monoclinic gallium telluride in C2/m, monoclinic, Hg at the Ga position (site 1 of 3), doped with 8.33% mercury | r2SCAN+D3(BJ) | theoretical largest E$_g$ near the Fermi energy: 1.065 eV | theoretical occupied-unoccupied gap: 0.000 eV [measured: undoped GaTe (layered, C2/m): band gap = 1.66 eV (300 K)]
LaYPd2In4 in Amm2 | r2SCAN+D3(BJ)-ATM (remark: doubtful: it includes the strain energy of another functional's geometry) | E$_f$: -0.77 eV/atom